Task: estimate the PET-OMat-S (machine-learned potential) result for O8 Ru3 W1 (space group Immm, no. 71).
Answer: lowest zone-center optical phonon frequency (negative if imaginary) -80.84 cm^-1